First-principles data

rev-vdW-DF2 gives CH overlayer on Ir(100) (1.19 nm² cell) (remark: the surface itself rearranges; a forced packing, past saturation) a mean formation energy per adsorbate (14.3 per nm², against CH4(g) and H2(g)) of 1.31 eV.
r²SCAN+rVV10 on rescaled r²SCAN geometries predicts that chlorine trapped by the silicon vacancy in CoSi in P2₁3 (Cl next to 7 Co and 3 Si, including the vacancy's formation, Cl taken from Cl2 gas, removed Si referred to the pure element) (remark: not checked against measurements) has a solution energy (without zero-point energy) of 4.61 eV and a solution energy (with zero-point energy from r2SCAN) of 4.64 eV.
r²SCAN+rVV10 gives the band of the rock of CH3 bonded to Si (mixed with the antisymmetric Si-C stretch of CH3 bonded to Si; the 2nd highest in wavenumber of 3 such; 2 modes per cell) at the reacting site after the step O-H* + SiMe3(NMe2) → O-SiMe3* + HNMe2 on α-quartz SiO₂(101̄0) slab with vicinal silanols at 7.6 per nm² (1.3 nm² cell) (remark: such values missed their lab check in r2SCAN+rVV10; the product may have lower forms) a harmonic wavenumber (intensity-weighted mean) of 769 cm-1 and a harmonic wavenumber with D in place of H of 629 cm-1.
r²SCAN+rVV10 gives the ligand transfer F* + SiBr4 → Br* + SiFBr3, which hands Br to a top Zr atom (originally bonded to 5 F and 3 O) on fluorinated monoclinic ZrO2(-111), with 18.0 F per nm² (1.33 nm² cell) (remark: the product has a lower form; the starting site has a lower form; the surface is metastable, as it has a lower form) a zero-point correction to the reaction energy (from the separated reactants to the separated products) of 0.01 eV.